{"formula": "4H-CSi", "case": "Zn_Si, lattice site of multiplicity 2 and Wyckoff letter b, bonded to 4 C, bond lengths averaging 1.89 Å", "xc": "DD-RSH-CAM", "d_NN(Zn–C) at q = +1 [Å]": 2.07, "Zn displacement from the ideal lattice site, charge state +1 [Å]": 0.02, "d_NN(Zn–C) at q = 0 [Å]": 1.98, "Zn displacement from the ideal lattice site, charge state 0 [Å]": 0.07, "d_NN(Zn–C) at q = -1 [Å]": 2.01, "Zn displacement from the ideal lattice site, charge state -1 [Å]": 0.08}